First-principles data

4H-SiC, S–N defect pair (S(C)–Nᵢ), 4H polytype, charge +1, C1 symmetry, local vibrational mode: the highest of 2 found about its light atoms, an asymmetric C-N-Si stretch / r2SCAN / isotope shift of the harmonic wavenumber (¹⁵N in place of ¹⁴N at the defect's N) -29.7 cm-1 / isotope shift of the harmonic wavenumber (¹³C in place of ¹²C at a C 1.43 Å from the defect's N) -11.6 cm-1
orthorhombic HfO₂ (Pca2₁), C–Mg defect pair (C(O)–Mg(Hf)), charge +2, at a 3-fold site of O, C1 symmetry, local vibrational mode: the 2nd highest of 3, mainly a stretch of O-C / r2SCAN (remark: its lab check passed, but had no case like this) / isotope shift of the harmonic wavenumber (¹³C in place of ¹²C at the defect's C) -30.3 cm-1 / isotope shift of the harmonic wavenumber (¹⁸O in place of ¹⁶O at an O 1.32 Å from the defect's C) -19.4 cm-1